Simulation summary

At the GGA-PBEsol level, YFeIn5 (space group #123) shows an E_f of -0.25 eV per atom.
At the RPA@r2SCAN level, AlSe2 (space group #194) shows an E_f of -0.53 eV per atom.